Calculated properties

When SnWO4 in Pnna (-2.4% (010) biaxial strain) is calculated with CHGNet 0.3.0 (machine-learned potential), the energy relative to the unstrained structure is 8.952 meV per atom and the mean in-plane normal stress in the tension-positive convention is -4.385 GPa.
We ran PET-OMat-S (machine-learned potential) on NiPdPtFe in R3m (+2% (10-10) biaxial strain, out-of-plane dimension fixed) and found that its energy relative to the unstrained structure is 13.36 meV per atom and its mean in-plane normal stress in the tension-positive convention is 7.444 GPa.
We ran DFT-PBEsol on a 2D sheet of ordered MoS1.5Se0.5 (biaxial strain ε∥ = +1%) and found that its energy relative to the unstrained structure is 2.672 meV per atom and its average in-plane stress (tensile positive) is 1.597 N/m.
We ran PET-MAD-S 1.6 (machine-learned potential) on MoHfN2 in P-6m2 (-2% (0001) biaxial strain) and found that its energy relative to the unstrained structure is 16.78 meV per atom and its mean in-plane normal stress in the tension-positive convention is -12.94 GPa.
When Fe2CoPdNi4 in C2/m (+1.5% uniaxial strain along [010], other dimensions held) is calculated with EAM (force field), the energy relative to the unstrained structure is 1.489 meV per atom and the uniaxial stress (tension positive) is 2.692 GPa.
When AlZr3N in Cmcm (-1.5% (001) biaxial strain, out-of-plane dimension fixed) is calculated with SevenNet-0 (machine-learned potential), the energy relative to the unstrained structure is 7.333 meV per atom and the mean in-plane normal stress in the tension-positive convention is -4.615 GPa.
We ran PET-OMat-S (machine-learned potential) on Zr4CN2 in I4/mmm (uniaxially strained by +1% along [110]) and found that its energy relative to the unstrained structure is 1.113 meV per atom and its uniaxial stress (tension positive) is 2.467 GPa.
We ran DFT (r2SCAN) on ordered In0.25Ga0.75As0.75Sb0.25 in Cm (uniaxially strained by +1.5% along [001]) and found that its energy relative to the unstrained structure is 1.634 meV per atom and its uniaxial stress (tension positive) is 1.410 GPa.